| Formula | System | Functional | Remark | Energy to move a solute from a substitutional site in bulk CoSi₂ to the CoSi₂ fracture surface (negative if bound) [eV] |
|---|---|---|---|---|
| Mg substituting for Si at the coincidence interface of Si-terminated CoSi2(111) with β-Si3N4(0001) | one solute atom per 0.49 nm², matched at 4:1 surface cells, rotated by 0°, Si3N4 strained by -1.2% and -1.2% | r²SCAN | not checked against measurements; an idealized interface, with no sites tried inside the Si3N4; depends on the coverage, as the cell is narrow; the fracture surfaces are metastable | -0.96 |